{"formula": "reaction Ir(EtCp)(cod)(g) + SiHCl3(g) + 7/2 H2(g) → IrSi(s) + cyclo[C(CHCH3)CHCHCHCH](g) + 2 C2H4(g) + C2H2(g) + 2 CH4(g) + 3 HCl(g)", "case": "cod: 1,5-cyclooctadiene", "xc": "RPBE//rev-vdW-DF2", "remark": "this method missed its lab check, putting depositions too far uphill", "electronic contribution to the reaction energy [eV]": 1.55, "free energy of reaction, ΔG_r, at 200 °C and a partial pressure of 1 bar for each gas [eV]": -1.70, "free energy of reaction, ΔG_r, at 300 °C and a partial pressure of 1 bar for each gas [eV]": -2.38, "free energy of reaction, ΔG_r, at 400 °C and a partial pressure of 1 bar for each gas [eV]": -3.05}
{"formula": "amorphous InGaZnO4 of low density (4.75 g/cm³)", "case": "Zn atom (neighbours O at 1.91, 1.92 and 1.95 Å; H at 1.77 Å; nearest metal Zn at 2.90 Å; 1.69 Å from the defect) at an O vacancy holding one H (charge -1; as H on metal; the missing O was bonded to 1 In and 3 Zn; nearest metals Zn at 1.7 Å, In at 2.0 Å, Zn at 2.3 Å, Zn at 3.1 Å and Zn at 3.2 Å)", "xc": "r2SCAN", "remark": "not checked against measurements; a learned potential made the glass; it may ionize in a larger cell; metals trap two of the electrons, and in HSE06 such forms are almost never as stable as charge +1; without the cell's charged background, about 0.2 eV higher per unit of positive charge; with the core hole its sign may differ", "initial-state contribution to the Zn 1s binding energy shift from the average over Zn atoms in the defect-free film [eV]": 0.51, "change in the atom's initial-state Zn 1s binding energy on introducing the defect [eV]": 0.91}
{"formula": "Cl atom transfer from adsorbed SiCl2CH3 to the Si-terminated NiSi2(111) surface, leaving SiClCH3*", "xc": "RPBE//rev-vdW-DF2", "reaction barrier measured from the adsorbed reactant [eV]": 1.05}
{"formula": "native oxide of molybdenum, modeled as amorphous MoO3 with 4.1 OH per nm²", "case": "reaction HfCp(NMe2)3 → Hf(C5H5)(NMe2)2* + NMe2* (HfCp(NMe2)3 = (cyclopentadienyl)tris(dimethylamido)hafnium), 1.46 nm² surface unit cell", "xc": "r2SCAN+rVV10", "remark": "not checked against measurements; one patch of a glass that a learned potential made", "ΔE_rxn (separated reactants → adsorbed products, surface annealed) [eV]": -1.86}
{"formula": "clean anatase-TiO2(101) slab", "case": "O atom (in ClMoO2; bonded to Mo, and to Ti of the surface) of the adsorbed product of the step MoO2Cl2 → MoO2Cl* + Cl*, areal coverage of 0.86 per square nanometer", "xc": "PBEsol ΔSCF on r2SCAN+rVV10 geometries", "remark": "its lab check passed, but had no case like this; the product may have lower forms", "O 1s binding energy (referenced to the vacuum level of the adsorbate-free surface, calibrated to one measured line) [eV]": 536.54, "O 1s BE shift from the substrate signal [eV]": 0.87}
{"formula": "Cl-loss channel forming ScCl2(OH2)⁻ in DEA to gaseous ScCl3(OH2)", "xc": "CCSD(T)//ωB97X-D3(BJ)", "remark": "not checked against measurements", "thermodynamic energy threshold E_thr at 0 K [eV]": 4.47}
{"formula": "clean Ir(111)", "case": "Cl atom (bonded to 3 Ir of the surface) of adsorbed atomic Cl, areal coverage of 0.98 per square nanometer", "xc": "RPBE ΔSCF on r2SCAN+rVV10 geometries", "Cl 2p3/2 core-electron binding energy (CEBE) from E_F on a scale anchored to one measured line [eV]": 198.92}
{"formula": "wurtzite AlN co-doped with Si on 2.08% of cation sites and C on 2.08% of anion sites", "case": "no applied stress, one SQS realization with cell contents Al47SiCN47", "xc": "PBEsol", "remark": "the same calculation in HSE06 missed its lab check", "calculated energy band gap (counting any defect levels) [eV]": 3.72}
{"formula": "MoF6 on clean β-Ga2O3(010)", "case": "molecular adsorption, coverage 0.73 nm⁻²", "xc": "RPBE-D3//r2SCAN+rVV10", "remark": "not checked against measurements; partly dissociated, with a bond stretched by over 18%; the surface is metastable, as it has a lower form; at best metastable, as a reacted form is lower in r2SCAN+rVV10; a bond of the surface opens", "electronic adsorption energy ΔE_ads, exothermic negative [eV]": -2.02}
{"formula": "surface reaction BH(ads) → B(ads) + H(ads) on Cu(111)", "xc": "harmonic transition-state theory on r2SCAN+rVV10//rev-vdW-DF2", "remark": "the same calculation in rev-vdW-DF2 missed its lab check on barriers", "log10 of the rate constant of the forward reaction in s⁻¹ at 200 °C": 1.0, "log10 of the rate constant of the forward reaction in s⁻¹ at 300 °C": 3.1, "log10 of the rate constant of the forward reaction in s⁻¹ at 400 °C": 4.6, "common logarithm of the rate constant of the back reaction in s⁻¹ per site, at 300 °C and unit coverages": 10.0}
{"formula": "surface-hydroxylated m-HfO2(-111) (2.3 OH_t and 2.3 OH_br per nm²)", "case": "surface O atom (bonded to H and Hf, and to Al of the adsorbate; 0.1 Å above the adsorbate-free surface's top heavy atom) beside intact adsorbed AlCl3, areal coverage of 0.76 per square nanometer", "xc": "r2SCAN on r2SCAN+rVV10 geometries", "initial-state Bader charge of O (no core hole) [e]": -1.39, "Q_Bader of O (final state, incl. core-hole charge) [e]": -0.87}
{"formula": "Ru(0001), with a quarter layer of O in hcp hollows (2×2)", "case": "Cl atom (bonded to 3 Ru of the surface; one of 2 alike) of reacted PCl3 (split into ClP (on O and Ru) and 2 × Cl (on Ru)), coverage 0.99 per nm²", "xc": "r2SCAN ΔSCF on r2SCAN+rVV10 geometries", "remark": "not checked against measurements; other products may be lower", "chemical shift of the chlorine 2p3/2 binding energy relative to chlorine bonded to phosphorus in PCl3 vapour, corrected by adding the work function of the adsorbate-free surface [eV]": -2.76, "initial-state contribution to the chlorine 2p3/2 chemical shift from chlorine bonded to phosphorus in PCl3 vapour, corrected by adding the adsorbate-free substrate's work function [eV]": 0.39, "core-hole screening part of the Cl 2p3/2 CLS relative to Cl bonded to P in an isolated PCl3 molecule, with the pre-adsorption surface work function added to the binding energy [eV]": -3.15}
{"formula": "Si(111), with one CH3 on each top Si atom", "case": "recoil ejection of H from the surface, 1.15 nm² slab at 0 K, outermost H launched along the outward normal, 1 bond to substrate C", "xc": "RPBE on r2SCAN geometries", "remark": "the same calculation in r2SCAN missed its lab check on differences between elements' cohesive energies", "ΔE for removal of neutral H to infinity (all atoms frozen) [eV]": 4.52}
{"formula": "β-trisilicon tetranitride", "case": "phosphorus at the silicon position paired with a nitrogen vacancy, charge +2, on the N site with 3 Si at 1.73 to 1.74 Å, atom: N with 1 P at 1.72 Å and 2 Si at 1.77 to 1.80 Å, 1.7 Å from the defect", "xc": "HSE06 ΔSCF on r2SCAN geometries", "remark": "such values missed their lab check", "N 1s XPS chemical shift vs. the equivalent site in the defect-free crystal [eV]": 1.45, "ΔE_B(N 1s) relative to the perfect-crystal N site average [eV]": 1.55}
{"formula": "a-HfO2/a-InGaZn4O7 stack", "case": "Ga atom (bonded to 4 O at 1.82 to 1.92 Å; 7.0 Å into the amorphous InGaZn4O7 from the interface) in a stack", "xc": "r2SCAN ΔSCF on HSE06 geometries", "remark": "atoms' shifts narrowly missed their lab check; one small model of the interface", "core-level shift (CLS) of Ga 2p from its mean binding energy at interior sites of the amorphous InGaZn4O7 [eV]": -0.06}
{"formula": "first transition state in the aqueous cleavage of the Si-N bond of Si(NH2)3-NHSi(OH)3 (a cluster model of silicon nitride) by HF with H3O⁺", "case": "3 further explicit waters, etchant at 1 mol/L, its parts already together, associative path; at this point: Si-F forms", "xc": "B3LYP-D4/C-PCM", "internuclear distance of the scissile Si–N bond to the leaving group [angstrom]": 1.682, "magnitude of the imaginary vibrational frequency [cm⁻¹]": 72, "internuclear distance of the nascent Si–F bond [angstrom]": 2.637, "angle between the forming bond and the leaving-group bond [°]": 86}
{"formula": "α-cristobalite SiO2(101) with 4.9 single silanols per nm²", "case": "adsorbed product of the step O-SiH2(NEt2)* → O-SiH2(NHEt)* + CH2=CH2 (earlier: SiH2(NEt2)2 binds at O-H and loses NEt2 as HNEt2), coverage 0.61 per nm²", "xc": "r2SCAN on r2SCAN+rVV10 geometries", "remark": "the product may have lower forms", "vacuum level (VL) shift due to the adsorbate, referenced to the adsorbate-free surface [eV]": -0.37}
{"formula": "amorphous 2:3:1 indium-gallium-zinc oxide", "case": "Ga atom (neighbours O at 1.83, 1.83, 1.84 and 1.86 Å; nearest metal Ga at 2.84 Å; 4.58 Å from the defect) at an O vacancy (charge +1; the missing O was bonded to 1 In and 2 Ga; nearest metals Ga at 1.8 Å, In at 1.9 Å, Ga at 2.8 Å, Ga at 3.2 Å and Ga at 3.6 Å)", "xc": "HSE06 on r2SCAN geometries", "remark": "a learned potential made the glass; this form is never the stable one in HSE06", "s-channel spin population in the atom's projector augmented-wave sphere [electrons]": 0.001, "p spin population ρ_p inside the atom's PAW sphere [electrons]": 0.001, "local d spin magnetization in the PAW sphere [electrons]": 0.001}
{"formula": "one V atom on free-standing monolayer 1T-ZrS2 with one S vacancy in the upper face", "xc": "rev-vdW-DF2 on r2SCAN+rVV10 geometries", "remark": "the same calculation in r2SCAN+rVV10 missed its lab check", "E_b at the lowest-energy site, relative to the free atom (positive = bound) [eV]": 4.55, "relative energy of the permeation transition state (reference: isolated atom) [eV]": -2.17, "ΔE_min (ref. adatom on pristine sheet) [eV]": -0.30, "transition-state energy for passing through the sheet, relative to an adatom on the pristine sheet [eV]": 2.08}
{"formula": "SiH3OC(CH3)(CHC(CH3)(O))* → SiH2OC(CH3)(CHC(CH3)(O))* + H* on the Si-terminated PtSi(011) surface (b < a < c)", "xc": "r2SCAN+rVV10//rev-vdW-DF2", "remark": "not checked against measurements; a lower, chelated state may have been missed", "reaction energy with each species adsorbed separately [eV]": -1.05}
{"formula": "isolated neutral Ne–Sc diatomic system", "case": "lowest state found, referenced to the free atoms", "xc": "scalar-relativistic MP2", "remark": "not checked against measurements", "pair interaction energy at an interatomic distance of 0.9 Å [eV]": 70.61, "pair interaction energy at an interatomic distance of 1 Å [eV]": 48.23, "pair interaction energy at an interatomic distance of 1.1 Å [eV]": 32.68, "pair interaction energy at an interatomic distance of 1.2 Å [eV]": 21.71, "pair interaction energy at an interatomic distance of 1.3 Å [eV]": 14.19, "pair interaction energy at an interatomic distance of 1.4 Å [eV]": 9.201}
{"formula": "the gas-phase dissociative electron attachment e⁻ + Mo(OAc)3 → Mo(OAc)2⁻ + OAc", "xc": "B2GP-PLYP-D3(BJ)//ωB97X-D3(BJ)", "remark": "not checked against measurements; a ground state's spin is unsure", "thermodynamic energy threshold E_thr at 0 K [eV]": 3.89}
{"formula": "gaseous SiI3N(C(CH3)(NCH3))(CH3)", "case": "10 Pa in N2 carrier gas at 100 Pa", "xc": "unimolecular rate theory on ωB97M(2)//PBE0-D3(BJ)", "remark": "the same calculation in ωB97M-V missed its lab check on main-group rates; faster routes may be missing", "lg(k_upper / s⁻¹) at 100 °C, one-step unimolecular decomposition, sum over channels": -20.9, "lg(k_upper / s⁻¹) at 200 °C, one-step unimolecular decomposition, sum over channels": -12.7, "lg(k_upper / s⁻¹) at 300 °C, one-step unimolecular decomposition, sum over channels": -7.4, "lg(k_upper / s⁻¹) at 400 °C, one-step unimolecular decomposition, sum over channels": -3.7, "T at which k_uni,max = 0.01 s⁻¹ (upper bound, all one-step unimolecular decomposition channels) [°C]": 460}
{"formula": "amorphous 1:2:1 indium-gallium-zinc oxide", "case": "Ga atom (neighbours O at 1.81, 1.83 and 1.92 Å; H at 1.58 Å; nearest metal Zn at 2.78 Å; 1.58 Å from the defect) at an O vacancy holding two H (charge +2; as one H on metal and a hydroxyl; the missing O was bonded to 1 In, 2 Ga and 1 Zn; nearest metals Ga at 1.7 Å, Ga at 2.2 Å, In at 2.4 Å, Zn at 2.5 Å and Zn at 3.6 Å)", "xc": "HSE06 on r2SCAN geometries", "remark": "such values missed their lab check; a learned potential made the glass", "C_Q(⁷¹Ga) [MHz]": 23.8, "quadrupolar asymmetry parameter η_Q": 0.49}